DFT results

Mo(cyclo[CCHCHCHCH]) adsorbed on Si-terminated hexagonal MoSi2(10-11) was studied in rev-vdW-DF2, where its net adsorbate charge (Bader partitioning of the electron density) equals -0.43 e, its work function change upon adsorption at one adsorbate per 1.07 nm² equals -0.81 eV and its highest harmonic vibrational frequency of the adsorbate equals 3150 1/cm.